DFT results

[HSE06 hybrid DFT] CaGa2Sb2O7 (R32): calculated band gap = 4.3 eV
[r²SCAN+rVV10 with HSE06 band edges] P-3m1 BaMg2Bi2(0001) on P-3m1 Ge2As2Te5(0001): valence offset (film less substrate) = 0.905 eV, conduction offset (film less substrate) = 1.02 eV
[r²SCAN+rVV10 with HSE06 band edges] monoclinic As2Se3(010) covered by fcc Al(111) (remark: this method failed a lab check: a barrier's change between two metals on one substrate): electron barrier = 0.899 eV, hole barrier = 1.07 eV
[r²SCAN+rVV10] film of Cu(111) on ZrN(110): work of separation = 2.73 J/m², work of adhesion (at most twice the metal's surface energy) = 2.73 J/m², contact angle = 61.9 degrees, spacing = 2.25 Å
[HSE06 + SOC] In0.5Al0.5P/ZnSe on Ge(110): hole barrier from the first layer into the second = 0.257 eV, calculated first layer's gap = 2.17 eV, calculated second layer's gap = 2.32 eV
[r²SCAN+rVV10 with HSE06 band edges] R-3m LiPb(11-20) on R3m MoS2(0001) (remark: this method failed a lab check: a barrier's change between two metals on one substrate): electron barrier = 0.352 eV, hole barrier = 1.06 eV
[r²SCAN+rVV10] cubic MgAg(110)/monoclinic Y2SiO5(20-1): shortest distance across = 2.02 Å, interface dipole = 1.51 eV
[r²SCAN+rVV10 with HSE06 band edges] R-3m KLuS2(10-14) on I-42d AgAlTe2(110): valence offset (film less substrate) = -1.21 eV, conduction offset (film less substrate) = 0.111 eV
[r2SCAN meta-GGA] chalcopyrite SnMgP2: shear modulus = 29 GPa, Young's modulus = 76 GPa
[r2SCAN meta-GGA] Sc4Ga2O (I4/mmm): calculated band gap = 0.0 eV
[r²SCAN+rVV10] P4/nmm ThOTe(001) on F-43m GaAs(110), fit 2: work of separation = 0.214 J/m², shortest distance across = 3.71 Å, interface dipole = 0.0373 eV
[r²SCAN+rVV10] rutile IrO2(110)/tetragonal PbTiO3(100) (remark: this method failed a lab check: work of separation): work of separation = 1.96 J/m²
[r²SCAN+rVV10] P42/nmc ZrO2(001) on I41/a CaMoO4(001): work of separation = 2.04 J/m², shortest distance across = 2.36 Å, interface dipole = 0.353 eV
[r²SCAN+rVV10] Pnma Ca2Ge(100) on I4/mmm Ca4Bi2O(001): work of separation = 1.05 J/m², shortest distance across = 2.99 Å, interface dipole = -1.49 eV
[r2SCAN meta-GGA] Zn2SrO3 (Cmc21): magnetic moment = 0.0 μB/atom
[r²SCAN+rVV10 with HSE06 band edges] chalcopyrite MgGeP2(101)/monoclinic MgGeO3(110) heterointerface: valence offset (film less substrate) = 3.67 eV, conduction offset (film less substrate) = 1.17 eV
[r²SCAN+rVV10] tetragonal MnGa(001)/cubic CoAl2O4(110), lattice match 2: shortest distance across = 2.02 Å
[r²SCAN+rVV10] fcc Au(100)/sodalite-type Ca4Al6O13(100) (remark: this method failed a lab check: work of separation): work of separation = 0.624 J/m²
[r2SCAN meta-GGA] TiHf2N3 (I4/mmm): mass that the first step takes up as Mg = 0.9 %
[r²SCAN+rVV10] hexagonal MoC(10-10)/monoclinic Al2O3(100): shortest distance across = 2.08 Å, interface dipole = 0.297 eV
[r²SCAN+rVV10] zinc-blende AlSb(100)/stannite Cu2CdGeTe4(001): work of separation = 1.20 J/m², shortest distance across = 2.53 Å, interface dipole = 0.834 eV
[r²SCAN+rVV10 with HSE06 band edges] P213 PtAl(110) on Fm-3m SnF3(110) (remark: this method failed a lab check: a barrier's change between two metals on one substrate): electron barrier = 0.805 eV, hole barrier = 3.17 eV
[r2SCAN meta-GGA] Mg3Cu on amorphous ZrO2 (remark: a learned potential made the glass): work function of the parted electrode = 3.53 eV
[r²SCAN+rVV10] film of Pd(111) on LaAlO3(10−10) (remark: this method failed a lab check: a work of adhesion's change between two substrates): work of separation = 1.14 J/m², work of adhesion (at most twice the metal's surface energy) = 1.14 J/m², contact angle = 113 degrees